First-principles data

HSE06 gives CuNiGe₃O₈ (space group No. 8) (biaxially strained by -1.5% in the (100) plane) (remark: doubtful: two programs disagree under PBEsol) a magnetic moment of 0.23 μB per atom. PBEsol predicts that Pd₂Ni (space group No. 139) has a magnetic moment of 0.47 μB per atom.